compound, symmetry, system, functional, computed band gap [eV]
WRb3O3F3, R3, +1.5% shear strain between [1-100] and [11-20], hybrid DFT (HSE06), 6.16
Pd3Ca2Si, R-3m, +2% biaxial strain in the (11-20) plane, HISS, 0.00
ZnBa, R-3m, -, BEEF-vdW, 0.00
ordered Hf0.5Ti0.5B2, Immm, -, optB86b-vdW, 0.00
ordered BaS0.2Se0.8, Immm, -, DFT-PBEsol, 1.84
AlIrTiMg, F-43m, -, MS2, 1.09
LiNaTeO4, I-4, +2.4% uniaxial strain along [110], evGW0@r2SCAN, 6.79
Ni3CaB, P4mm, on the lattice of CaPt3B, hybrid DFT (HSE06), 0.00